First-principles data

delafossite CuNbN2 | HSE | least vertical distance from the electrons' band to the next, near its edge, in HSE06, up to 5 eV: 2.38 eV